First-principles data

[CCSD(T)//ωB97X-D3(BJ)] gaseous AuCl(CNMe), name: chloro(methyl isocyanide)gold (remark: not checked against measurements): vertical IP = 9.38 eV, adiabatic IE = 9.34 eV, adiabatic electron affinity EA_ad = 0.58 eV, vertical photodetachment energy of the anion = 1.85 eV